Simulation summary

At the rev-vdW-DF2//r2SCAN+rVV10 level, the reaction O-H* + Hf(MeCp)2Me2 → O-Hf(MeCp)Me2* + MeCpH (Hf(MeCp)2Me2 = dimethylbis(methylcyclopentadienyl)hafnium) at a full inhibitor layer of (dimethylamino)trimethylsilane (bound by SiMe3(NMe2) + H* → SiC3H9* + C2H7N; 2.5 per nm²) on amorphous HfO<sub>2</sub> film surface with an areal OH density of 6.7/nm² (lateral cell area: 1.19 nm²) (remark: not checked against measurements; from a constrained structure, not a true saddle; one patch of a glass that a learned potential made) shows a transition-state energy relative to the separated reactants of 3.28 eV, an E<sub>a</sub> from the adsorbed state of 3.94 eV and an increase in TS energy caused by the inhibitor, relative to the uninhibited surface, each at its best site of 3.15 eV.

According to optB88-vdW//r2SCAN+rVV10, the reaction Ta(NtBu)(NMe2)3 → Ta(NtBu)(NMe2)2* + NMe2* (Ta(NtBu)(NMe2)3 = (tert-butylimido)tris(dimethylamido)tantalum) at a full inhibitor layer of aniline (bound by aniline → C6H6N* + ½ H2; 1.9 per nm²), less one molecule per cell, on Ru (0001), bare (lateral cell area: 1.57 nm²) (remark: not checked against measurements) has a transition-state energy relative to the separated reactants of -1.24 eV, an E<sub>a</sub> from the adsorbed state of 1.06 eV, an increase in TS energy caused by the inhibitor, relative to the uninhibited surface, each at its best site of 1.70 eV and an adsorbed-product state energy with respect to the isolated reactants of -1.60 eV.